Calculated properties

| Crystal | Case | Theory | Remark | Result |
|---|---|---|---|---|
| a 5-atom Mn cluster on Al(111) | lowest heaped or upright form | r2SCAN+rVV10 | - | shortest Mn-Mn distance within the cluster 2.51 Å; shortest distance to a surface Al atom 2.50 Å; net Hirshfeld spin moment on the cluster 2.8 μB; adhesion energy against the free cluster frozen in this shape (positive if bound) 7.34 eV |
| a 5-atom Mn cluster on Ru(0001), with a quarter layer of O in hcp hollows (2×2) | lowest flat-lying form | r2SCAN+rVV10 | the slab's magnetism may be an artefact | shortest Mn-Mn distance within the cluster 2.61 Å; shortest distance to a surface O atom 1.93 Å; net Bader charge on the cluster 2.64 e; net Hirshfeld spin moment on the cluster 4.1 μB; adhesion energy against the free cluster frozen in this shape (positive if bound) 12.50 eV |
| supported Mn_5 cluster on bare GaAs(110) | most stable horizontal arrangement | r2SCAN+rVV10 | the flat form isn't level | shortest Mn-Mn distance within the cluster 2.65 Å; shortest distance to a surface As atom 2.48 Å; net Bader charge on the cluster 2.89 e; net Hirshfeld spin moment on the cluster 4.5 μB; adhesion energy against the free cluster frozen in this shape (positive if bound) 9.78 eV |
| a 4-atom Mn cluster on Mo(110) | lowest flat-lying form | r2SCAN+rVV10 | - | shortest Mn-Mn distance within the cluster 2.79 Å; shortest distance to a surface Mo atom 2.56 Å; net Bader charge on the cluster 0.62 e; net Hirshfeld spin moment on the cluster 0.0 μB; adhesion energy against the free cluster frozen in this shape (positive if bound) 11.02 eV |
| supported Mn_5 cluster on bare TiC(100) | lowest-energy non-flat-lying structure | r2SCAN+rVV10 | - | shortest Mn-Mn distance within the cluster 2.59 Å; shortest distance to a surface C atom 1.95 Å; net Bader charge on the cluster 1.17 e; net Hirshfeld spin moment on the cluster 5.0 μB; adhesion energy against the free cluster frozen in this shape (positive if bound) 8.60 eV |
| 5-atom Mn cluster on TiN(111) terminated by a complete O layer at the positions of the next N layer | most stable horizontal arrangement | r2SCAN+rVV10 | an idealized termination | shortest Mn-Mn distance within the cluster 2.89 Å; shortest distance to a surface O atom 2.06 Å; net Bader charge on the cluster 4.39 e; net Hirshfeld spin moment on the cluster 4.8 μB; adhesion energy against the free cluster frozen in this shape (positive if bound) 9.59 eV |
| Mn_2 on hydroxylated monoclinic HfO2(-111) (2.3 terminal, 2.3 bridging OH per nm²) | most stable horizontal arrangement | r2SCAN+rVV10 | may include a change of the surface itself | shortest Mn-Mn distance within the cluster 2.63 Å; shortest distance to a surface O atom 2.08 Å; net Bader charge on the cluster 0.81 e; net Hirshfeld spin moment on the cluster 0.1 μB; adhesion energy against the free cluster frozen in this shape (positive if bound) 3.14 eV |